Calculated properties

Crystal; Space group; System; Functional; Result
Fe11Si5; Pm-3m; substitutional lead on the silicon site (Pb_Si) (site 3 of 3), site fraction 1/10; PET-OMat-S (machine-learned potential); energy of substitution 4.38 eV
I6Li2Pd; P-31m; 2D sheet, layer count 2; HISS+SOC; computed VBM–CBM gap 1.24 eV
La3Sn3Y2; P6_3/mcm; substitutional bismuth on the tin site (Bi_Sn), site fraction 1/12; PET-OMAD-S (machine-learned potential); energy of substitution -0.12 eV
epsilon-InSe; P-6m2; Mo substituting for Se (site 1 of 2), 1 in 16; rVV10; "net μ_spin per cell 3.999 μ_B; maximum site-projected spin moment 2.861 μ_B"